First-principles data

## Ag2BaIn2(100) in P4/nmm, no. 129, 7.2 Å film
r2SCAN results
remark: doubtful: the cells may differ in a second way, such as a distortion that only some of them made, so their differences needn't come from the stated change
workfunction: 3.24 eV

## RbSbSr in P4/nmm, no. 129
LAK results
computed widest band gap in the vicinity of the Fermi level: 1.728 eV
computed HOMO-LUMO gap: 1.728 eV

## Nb3B4 in C2/m, Na substituting for Nb (12-fold site), 1 in 15
HSE12s results
electronic density of states near the Fermi level (within about 0.4 eV): 0.184 states/eV per atom

## Bi2O6Sr in P-31m, no. 162, Ti(Bi) defect, 1 in 6
LDA+U results
total spin magnetic moment of the cell: 0.999 Bohr magnetons
largest local magnetic moment (spin contribution): 0.123 Bohr magnetons

## Ta3NbW5 in Imm2
r²SCAN+D3(BJ)-ATM results
electronic density of states near the Fermi level (within about 0.4 eV): 0.643 states/eV per atom
alloy formation enthalpy from the I4/mmm parent compounds Nb4W5 and Ta4W5: 1.020 meV atom⁻¹

## InPdTi6 in Pm-3, no. 200, Au(Pd) defect, 1 in 4
HSE06 results
substitution energy E_sub: -0.03 eV

## ordered Mg0.4Cd0.4Hg0.2Se0.2Te0.8 in Cm, no. 8
MS1 results
m_h* (harmonic average over directions): 0.265 m_e
alloy formation enthalpy from the Imm2 parent compounds Cd4HgSeTe4 and Mg4HgSeTe4: 1.120 meV atom⁻¹

## CHfTeZr(11-20) in P-3m1, no. 164, 5.2 Å film
rev-vdW-DF2 results
workfunction: 4.16 eV

## NiSe4Y5(110) in I4/m, no. 87, 12.6 Å film
LDA results
remark: doubtful: it includes the strain energy of another functional's geometry
surface energy: 0.91 J/m2

## SeSn2TaTe7V in Pm, no. 6
v2-sregTM results
electronic density of states near the Fermi level (within about 0.4 eV): 0.497 states/eV per atom

## AsIn3Sb2 in Cm, no. 8, Te(Sb) defect (next to 5 In and 1 Sb), 1 in 8
PBEsol results
electronic density of states near the Fermi level (within about 0.4 eV): 0.365 states/eV per atom

## ferroelectric LiTaO3 in R3c, In substituting for Ta, 1 in 8
r2SCAN results
total spin magnetic moment of the cell: 2 Bohr magnetons
largest local magnetic moment (spin contribution): 0.506 Bohr magnetons